DFT results

Compound, Space group, Case, Method, VBM depth below vacuum [eV]
(010)-oriented Al3PAsSb surface, No. 8, d_slab = 6.1 Å, DFT-LDA, 5.47